Formula  System  Theory  COM distance from the sheet midplane [Å]  in-plane distance from the molecule's centre of mass to the defect centre [Å]  Angle between the line from the molecule's F to its H and the normal that points away from the sheet [degrees]  Bader charge q of the molecule [e]  min. r(H_mol···N_sheet) [Å]  F-H bond length in the molecule [Å]
single HF molecule on freestanding graphene with a pore formed by removing one six-carbon ring and substituting N for the 6 edge atoms  in its physisorption well  r2SCAN+rVV10  1.96  1.01  161  -0.04  1.88  0.950